clean GaN(10-10) surface, surface Ga atom (bonded to 3 N, and to C of the adsorbate; 0.1 Å above the adsorbate-free surface's top heavy atom) beside intact adsorbed AlEt3, coverage 1.01 per nm²; HSE06 ΔSCF on r²SCAN+rVV10 geometries (remark: its lab check passed, but had no case like this; at best metastable, as a reacted form is lower); Ga 2p3/2 relative binding energy (substrate line set to zero) 0.19 eV
fluorinated β-Ga2O3(010) with 2.9 terminal and 8.7 bridging F per nm², surface Ga atom (bonded to 2 O and 2 F, and to 2 Cl of the adsorbate; 0.9 Å below the adsorbate-free surface's top heavy atom) beside reacted HfCl4 (split into Cl3Hf (on F and Ga) and Cl (on Ga)), coverage 0.73 per nm²; HSE06 ΔSCF on r²SCAN+rVV10 geometries (remark: its lab check passed, but had no case like this; the surface is metastable, as it has a lower form; other products may be lower); Ga 2p3/2 relative binding energy (substrate line set to zero) 0.81 eV